Computed values

Formula & Space group & System & Functional & Remark & Result \\
\hline
ZnHfO3 & R3c & +1.5% uniaxial strain along [1-100], other dimensions held & r²SCAN & without LO-TO splitting & highest-frequency Γ mode without LO–TO splitting 746 cm-1 \\
Mg3Zn4O7 & R3m & - & MACE-MPA-0 (machine-learned potential) & - & lowest zone-center optical phonon frequency (negative if imaginary) 48.37 cm-1 \\